| Compound | Case | Theory | Remark | ΔE vs. polar Pca21 film [meV per formula unit] |
|---|---|---|---|---|
| polar orthorhombic HfO2 (space group 29) with cation-site Sc at 6.25% and compensating O vacancies on 1.56% of the O sublattice | in-plane cell vectors of the polar phase's (001) plane scaled by 0% biaxial strain, own orientation of lowest energy, one special quasi-random Hf30Sc2O63 cell | DFT-r2SCAN | not checked against measurements | 0.0 |
| O-deficient monoclinic ZrO2 (P21/c) with 1.56% of O sites vacant and uncompensated | epitaxially constrained to the polar phase's 0% biaxially strained (111) plane, in its own most stable orientation, Zr32O63 cell | DFT-r2SCAN | not checked against measurements; the monoclinic phase is strongly distorted | 32.2 |
| HfO2 in the tetragonal P42/nmc structure with Mg replacing 6.25% of the cations, charge-balanced by vacancies on 3.12% of the O sites | in-plane cell vectors of the polar phase's (111) plane scaled by +2% biaxial strain, own orientation of lowest energy, one special quasi-random Hf30Mg2O62 cell | r²SCAN+rVV10 | this method missed its lab check; the tetragonal cell is distorted, and is tetragonal only on average | 1.0 |
| polar orthorhombic Hf0.5Zr0.5O2 (space group 29) with cation-site Sr at 3.12% and compensating O vacancies on 1.56% of the O sublattice | in-plane cell vectors of the polar phase's (001) plane scaled by +1% biaxial strain, own orientation of lowest energy, one special quasi-random Zr16Hf15SrO63 cell | DFT (LDA) | not checked against measurements | -5.3 |
| antipolar o-HfO2 (Pbca) with 3.12% Be cation substitution compensated by 1.56% vacancies on the O sublattice | in-plane cell vectors of the polar phase's (001) plane scaled by 0% biaxial strain, own orientation of lowest energy, one special quasi-random Hf31BeO63 cell | HSE06 on r²SCAN+rVV10 geometries | not checked against measurements | -3.9 |
| t-phase HfO2 (space group P42/nmc) with 6.25 cation% Y and 6.25 cation% Ta | in-plane cell vectors of the polar phase's (001) plane scaled by 0% biaxial strain, own orientation of lowest energy, one special quasi-random Hf28Y2Ta2O64 cell | DFT (LDA) | the same calculation in r2SCAN+rVV10 missed its lab check; the tetragonal cell is distorted, and is tetragonal only on average | 57.3 |
| titanium-doped Hf0.5Zr0.5O2, monoclinic P21/c polymorph, 12.5% cation-site doping | in-plane cell vectors of the polar phase's (001) plane scaled by 0% biaxial strain, own orientation of lowest energy, one special quasi-random Hf14Zr14Ti4O64 cell | HSE06 on r²SCAN+rVV10 geometries | not checked against measurements | -56.2 |